Simulation summary

When MnSn(PO₄)₂ in P2₁/m is calculated with r²SCAN+U, the rigidity modulus is 39 GPa and the elastic modulus is 89 GPa.

We ran r²SCAN on La₂FeTiPN₃ in P4/nmm and found that its rigidity modulus is 71 GPa and its elastic modulus is 176 GPa.

When the (010) surface plane of NiPd₂Se in Cmcm (spin polarization neglected) is calculated with r²SCAN, the work function Φ is 5.02 eV.

When MgFe₃O₄ in Pmn2₁ is calculated with r²SCAN+U, the D_calc is 4.55 g/cm³ and the formation energy ΔEcp relative to the most competing phases is 53 meV per atom.

When FeAl₂Ge in Cmc2₁ is calculated with r²SCAN, the volume per atom is 14.3 Å³/atom.

When FeScGaIrO₆ in P31m is calculated with r²SCAN, the magnetisation with non-collinear order allowed is 0.00 T and the resultant moment per magnetic site with spin orientations relaxed is 0.00 μ_B.

When Be2SiON2 in Cmc21 is calculated with derived from r²SCAN and from AFQMC on cohesion (with the RPA's size correction), the volumetric cohesive energy from auxiliary-field quantum Monte Carlo is 0.746 eV/Å³.

We ran r²SCAN on ScGa₅As in P1 and found that its volume per atom is 20.2 Å³/atom.

When the (210) surface plane of MnFeSi₂ in P2₁ is calculated with r²SCAN, the surface energy per unit area is 1.91 J/m².

When AuRuF₇ in P1̄ is calculated with r²SCAN+rVV10, the calculated direct band gap is 0.76 eV.

When Fe2Ga3Al5 in P4/nmm is calculated with r²SCAN, the formation energy from the elements is -0.08 eV/atom.

When Mn₂Co₁₂P₇ in P6̄ is calculated with r²SCAN, the formation energy from the elements is -0.51 eV/atom.